Computed values

- adsorbed CH$_3$C(CH$_2$)(CH$_3$)N on the Si-terminated (10$\bar{1}$2) surface of TaSi$_2$ at a preadsorbed Si coverage of 15.7 atoms nm⁻², 1.53 nm² surface supercell: rev-vdW-DF2 (remark: the layer rearranges into a lower form than its reference; the layer has a lower arrangement that the search missed; the layer is metastable) net Bader charge on the adsorbate -2.06 e, work function change on adsorption -0.36 eV, highest harmonic wavenumber of the adsorbate 3018 cm-1
- beta-gallium oxide in C2/m, Zn$_{\mathrm{Ga}}$-H$_{\mathrm{i}}$, charge +1, spin 1/2, on the Ga site with 4 O at a mean 1.84 Å, about C1 symmetry, nucleus: Ga with 4 O at 1.81 to 1.91 Å, 1.91 Å from the atom with the most spin: DFT-HSE06 quadrupole coupling eQVzz/h of ⁶⁹Ga 32.4 MHz, field-gradient asymmetry η 0.63, net spin on the atom (in its Voronoi cell) -0.006 electrons, net s spin on the atom (in its PAW sphere) -0.004 electrons, net p spin on the atom (in its PAW sphere) -0.009 electrons, net d spin on the atom (in its PAW sphere) 0.003 electrons
- monoclinic (P21/c) ZrO2 with Zn on 6.25% of the cation sites and W on 6.25% of the cation sites, stress-free, one quasi-random Zr28Zn2W2O64 cell: r2SCAN+rVV10 effective coordination number of O 3.3, mean bond length of O 2.118 Å
- substitutional C_O in an a-HfO$_2$/a-SiO$_2$ stack between TiN(001) electrodes with an O excess of 1.7 nm⁻², in the electrode's outer plane at interface 2 (with the amorphous SiO2), at a site bonded to 1 Si + 1 Ti, 8.6×10¹³ per cm²: DFT-r2SCAN (remark: one site in one model; the defect moves or rebonds away from this site; includes a wider rearrangement of the stack; not checked against measurements) formation energy at the electrode's Fermi level (against graphite and O2 molecules) 6.60 eV
- MgZn7Se8 in F-43m, interstitial Mo, an ordered alloy: DFT-HSE06 (remark: a lower state may be missing; this method missed its lab check on levels) zero phonon line (hole capture at charge +1) 1.43 eV, relaxation energy (hole capture at charge +1) 0.27 eV, mean phonon energy (hole capture at charge +1) 26 meV, lower bound on the Huang Rhys factor (hole capture at charge +1) 10.6, classical barrier to nonradiative capture (hole capture at charge +1) 1.22 eV, emission peak if radiative (hole capture at charge +1) 1.15 eV
- (CH₃)₂NNH₂* dissociation to N(CH₃)₂* + NH₂* on Ru(0001) with 2.5 acac/nm² preadsorbed, 1.59 nm² cell, acac: acetylacetonate: harmonic transition-state theory on r2SCAN+rVV10//rev-vdW-DF2 (remark: the same calculation in rev-vdW-DF2 missed its lab check on clean surfaces' barriers; any barrier to entering the layer is left out; may be too fast, as any rise to the separated fragments isn't counted) log10 of the reaction probability per collision from the gas (300 °C, if the layer doesn't block it) -0.1
- H/Si(110) (H-capped everywhere but the reacting site), band of the Si-H stretch of SiH bonded to three Si (3 modes per cell) beside the reacting site before the step SiHCl3(g) → SiHCl2* + Cl* (at two bonded surface atoms (bare Si and bare Si)), 1.3 nm² supercell: rev-vdW-DF2 harmonic wavenumber (intensity-weighted mean) 2074 cm-1
- splitting of CHOH* into co-products CH* and OH* on the (100) face of rhodium: harmonic transition-state theory on rev-vdW-DF2 (remark: this method missed its lab check on barriers) log10 of the forward rate constant in s⁻¹ (200 °C) 8.2, log10 of the forward rate constant in s⁻¹ (300 °C) 9.0, log10 of the forward rate constant in s⁻¹ (400 °C) 9.5, log10 of the backward rate constant in s⁻¹ (300 °C, per site at unit coverages) 0.5
- bare NiSi (010) substrate (Pnma axes, b < a, c), C atom (bonded to 3 H and Al, and to Ni of the surface) of intact adsorbed AlMe2(OiPr), adsorbed at an areal density of 0.44/nm²: r2SCAN ΔSCF on r2SCAN+rVV10 geometries (remark: not checked against measurements; the thin slab distorts; the surface is metastable, as it has a lower form; at best metastable, as a reacted form is lower) core-level C 1s binding-energy shift (relative to C bonded to 3 H and Al in gaseous AlMe2(OiPr), after adding the adsorbate-free surface's work function) -1.20 eV, initial-state part of the C 1s shift (relative to C bonded to 3 H and Al in gaseous AlMe2(OiPr), after adding the adsorbate-free surface's work function) 1.28 eV, final-state (screening) part of the C 1s shift (relative to C bonded to 3 H and Al in gaseous AlMe2(OiPr), after adding the adsorbate-free surface's work function) -2.48 eV
- zinc-blende GaP in F-43m, interstitial As: r2SCAN with HSE06 band edges (remark: a lower state may be missing; the guest may have taken a host atom's site) transition level above valence band (+1/0) 0.60 eV, transition level below conduction band (+1/0) 1.66 eV
- TS3 of HF$_2$⁻ attack on the Si-Si bond of the silicon cluster model SiH(SiH$_3$)$_2$-SiH$_3$ in aqueous solution, 2 further explicit waters, etchant at 1 mol/L, associative path; at this point: H transfer: ωB97M-V/SMD//B3LYP-D4 Si-Si Wiberg bond order (bond to the leaving group) 0.05, intrinsic atomic orbital charge on the central Si 0.67 e, intrinsic atomic orbital charge on the leaving Si 0.06 e
- wurtzite gallium nitride, F$_{\mathrm{N}}$-In$_{\mathrm{Ga}}$, charge +1, spin 1/2, about Cs symmetry, nucleus: N with 3 Ga at 1.92 to 1.93 Å and 1 In at 2.12 Å, 2.12 Å from the atom with the most spin, mean of 2 alike: PBEsol on HSE06 geometries (remark: this charge is never the stable one) isotropic ¹⁴N hyperfine coupling a 16.1 MHz, axial ¹⁴N hyperfine coupling b (A∥ = a + 2b) 2.83 MHz, quadrupole coupling eQVzz/h of ¹⁴N -0.23 MHz, net spin on the atom (in its Voronoi cell) 0.060 electrons
- oxygen vacancy in amorphous gallium–tin oxide (Ga:Sn atomic ratio 1:1), averaged over sites, E$_F$ = CBM, ½O$_2$ reference: HISS (remark: a learned potential made the glass; not checked against measurements) formation energy (charge +2) 4.05 eV
- interstitial O near SiO$_2$ on polar Al$_{0.25}$Ga$_{0.75}$N faces, 0.5 Å into the amorphous SiO2 from interface 2, the N face, (000-1), of Al0.25Ga0.75N against SiO2, bonded to 1 Ga + 1 Si at charge +2, bonded to 1 Ga + 1 Si at charge -2, Fermi level at the VBM of Al0.25Ga0.75N, against O2 molecules: HISS (remark: one site in one model; includes a wider rearrangement of the stack; the defect moves or rebonds away from this site; not converged with the cell's size; not checked against measurements) formation energy (charge +2) -1.87 eV
- aqueous Si-Si bond cleavage of SiH(OH)-Si by water with H$_3$PO$_4$ assisting, ten-atom silicon cage capped with H, edge site, as on the (100) face (cluster model), explicit solvation by 3 further H2O, 1 mol dm⁻³ etchant, by an associative mechanism: B3LYP-D4/C-PCM (remark: this method missed its lab check) Gibbs energy rise at 25 °C (between the two points that set ωB97M-V's barrier) 109.9 kJ/mol
- quartz (silica) in P3$_2$21, V$_{\mathrm{Si}}$-H$_{\mathrm{i}}$, N↑ − N↓ equivalent to 0 μB at q = -1 and 1 μB at q = -2: DD-r2SCAN (remark: a lower electronic state was found; one charge is never the lowest (negative U); one vibration describes it poorly; such barriers missed their lab check, and real ones can be far lower) classical capture barrier from the configuration-coordinate curves (electron capture at charge -1) 0.06 eV, Marcus capture barrier (electron capture at charge -1) 0.00 eV
- oxidative addition (OA) saddle point of the gas-phase reaction RhH(CO)$_3$ + PH$_3$ → RhH$_2$(PH$_2$)(CO)$_3$, singlet-state reaction: ωB97X-D3(BJ) magnitude of the imaginary frequency 300 cm-1, total Hirshfeld charge on the first reactant's atoms 0.09 e
- HfO$_2$ (hafnium oxide) in Pca2$_1$, N$_{\mathrm{O}}$ defect, on O bonded to 3 Hf at 2.10 Å on average, magnetization 0 μB per cell at charge +3 and 1 μB per cell at charge +2: r2SCAN + one-dimensional multiphonon theory with HSE06 coupling (remark: it has rearranged away from the named sites; the carrier changes its orbital on the way; one vibration describes it poorly; from an extrapolated curve; near or past the s-wave limit, so it only shows fast capture; such values missed their lab check badly, and real capture can be far faster) direct multiphonon capture cross-section at 300 K (electron capture at charge +3) 5.2e-13 cm²
- Si0.5Ge0.5(100)-(2×1), with one H on each dimer atom, etch step (*Ge)SiH3 + *Ge-H → *Ge + *Ge + SiH4(g) (SiH4 leaving, with a neighbour's H; once the site has reacted with 2 H2), at the Si that starts bonded to H at 1.48, H at 1.48, H at 1.49 and Ge at 2.39 Å, whose 2.39 Å bond breaks, 1.22 nm² cell: r2SCAN+rVV10 (remark: this method missed its lab check on desorption; may include the relief of strain in an etched pit; one random arrangement of the alloy) reaction energy (to the separated products) 1.10 eV, desorption energy of the gaseous product 0.26 eV
- SiH$_4$* on Si-terminated RhSi(011) (MnP prototype, b < a < c) at a preadsorbed F coverage of 10.1 nm⁻², 1.58 nm² surface supercell: optB88-vdW//rev-vdW-DF2 (remark: the same calculation in rev-vdW-DF2 missed its lab check on clean surfaces; the surface itself rearranges; the layer rearranges into a lower form than its reference; an adsorbed state may be short-lived; it may split as it lands; may include a further rebuilding of the surface; it binds differently on the clean surface) change in adsorption energy from the clean surface (positive if weaker) -0.24 eV
- nitrogen on the oxygen site near the interface of a-HfO$_2$ on a-InGa$_3$Zn$_2$O$_8$, within a-HfO$_2$, 1.1 Å beyond interface 1, first shell of 3 Hf: DFT-HSE06 (remark: one site in one model; includes a wider rearrangement of the stack; not converged with the cell's size; this method missed its lab check) effective correlation energy U (charge +4) 0.65 eV, effective correlation energy U (charge +3) 0.02 eV, effective correlation energy U (charge +2) -0.37 eV, effective correlation energy U (charge +1) 0.08 eV, effective correlation energy U (charge 0) -0.37 eV
- AlN(10$\bar{1}$0) with 1 ML NH$_2$ atop surface Al and 1 ML H atop surface N (one per site), band of the symmetric N-H stretch of NH2 bonded to Hf (2 modes per cell) at the reacting site after the step N-H* + N-Hf(NH2)3* → (N)2Hf(NH2)2* + NH3 (earlier: HfCl4 binds at N-H and loses Cl as HCl, then NH3 replaces the grafted group's Cl with NH2, releasing HCl (three times)), 0.9 nm² supercell: DFT-PBEsol (remark: not checked against measurements; the product may have lower forms; rough, from few k-points) infrared intensity (per cell, summed over both in-plane directions) 82 km/mol
- HfO$_2$/SiO$_2$/Si$_{0.75}$Ge$_{0.25}$(001) (channel strained to Si), added S atom (bonded to 1 Si at 2.06 Å and 1 Ge at 2.31 Å with an angle of 96°; 0.1 Å into the Si0.75Ge0.25 from the Si0.75Ge0.25/SiO2 interface at the channel's upper face) at a Si dangling bond (backed by one Ge, one O and one Si) with added S (charge +1; at the Si0.75Ge0.25/SiO2 interface at the channel's upper face) in a stack: r2SCAN ΔSCF on HSE06 geometries (remark: atoms' shifts narrowly missed their lab check; one small model of the interface; the alloy is an ordered stand-in; the defect has rebonded away from its first site) core-level S 2p3/2 binding energy (from the valence band maximum of Si0.75Ge0.25, calibrated to one measured line) 162.00 eV
- Si-rich a-SiN:H with 13 at.% H (Si$_{52}$N$_{56}$H$_{16}$ model), reaction Si-H + H2 → Si-H + H2 of one molecule with one Si-H bond, attacked site SiH_1N_2Si_1, representative 1.46 Å bond, leaving H bound to 1 Si: rev-vdW-DF2 on r2SCAN+rVV10 geometries (remark: the same calculation in r2SCAN+rVV10 missed its lab check on reaction energies; the glass is a bond-switching model; an exchange, so it measures only a rearrangement of the glass) reaction energy (from the free gas and the empty glass, with the by-product removed to the gas, negative if favourable) 0.00 eV
- wurtzite ZnO with Na on 16.7% of the cation sites and Ga on 16.7% of the cation sites, stress-free, one quasi-random Zn32Na8Ga8O48 cell, uniform polarization reversal through the layered hexagonal structure: DFT-PBEsol (remark: the same calculation in r2SCAN+rVV10 missed its lab check; real films switch at far lower fields) intrinsic coercive field from the path's steepest slope (forward) 15.8 MV/cm, intrinsic coercive field from the path's steepest slope (backward) 15.8 MV/cm
- bare GaAs(110), etch step (*As)2(*AsF)GaF → the surface without it + GaF(g) (GaF leaving; once the site has reacted with 1 F2), 1.35 nm² cell: HSE06-D3(BJ)//r2SCAN+rVV10 (remark: a structure isn't fully relaxed; it's only for a move to another site; its electronic state is in doubt; its k-points omit Γ, so the gap may be too wide; the saddle may be that of another motion) computed gap of the thin slab with its surface states (at the transition state) 0.39 eV
- freestanding 1T-ZrSe$_2$ monolayer with one In adatom: r2SCAN+rVV10 + spin-orbit coupling (remark: a shallow level, mostly set by the cell's size; depends on the cell's size; such values missed their lab check) transition level above valence band (+1/0) 0.51 eV, transition level below conduction band (+1/0) 0.18 eV, transition level relative to the vacuum level (+1/0) -5.32 eV
- rutile magnesium fluoride, Se$_{\mathrm{F}}$ defect: DFT-HSE06 (remark: not checked against measurements) emission width at 300 K (hole capture at charge -1) 0.85 eV
- amorphous ZrF4, reaction Zr* + 4 F* + 3 Ga(NMe2)3(g) → Zr vacancy + ZrF(NMe2)3(g) + 3 GaF(NMe2)2(g) at a top Zr atom (originally bonded to 6 F), 1.39 nm² cell: rev-vdW-DF2//r2SCAN+rVV10 (remark: r2SCAN+rVV10 missed its lab check on which materials etch; one site of one small amorphous model) overall reaction energy per atom removed 3.72 eV
- a-In–Ga–Zn–O with cation ratio In:Ga:Zn = 10:1:1, O atom (bonded to 2 In and 1 Ga; to 3 In and 1 Ga without the defect; 2.99 Å from the defect) at interstitial H (charge +1; as a hydroxyl; nearest metals In at 2.8 Å, In at 2.9 Å, In at 2.9 Å, In at 3.0 Å and In at 3.0 Å): LAK on r2SCAN geometries (remark: such values missed their lab check; a learned potential made the glass; includes a lasting rearrangement of the glass) quadrupole coupling C_Q of ¹⁷O 2.43 MHz
- bare monoclinic ZrO2(001), etch step *OH + *OH → *O + H2O(g) (H2O forming from OH and a neighbouring OH; once the site has reacted with 2 HCl), 1.07 nm² cell: RPBE//r2SCAN+rVV10 (remark: not checked against measurements; the initial surface may have a lower form; the surface is metastable, as it has a lower form) reaction energy (to the separated products) 1.01 eV
- β-Si3N4(0001) with 6.0 NH2 and 6.0 NH per nm², reaction N-H* + Al2Me6 → N-Al2Me5* + CH4 (first ligand exchange), 1.50 nm² cell: r2SCAN+rVV10 (remark: a bond of the adsorbed molecule has already changed) zero-point correction to the adsorption energy before reaction 0.01 eV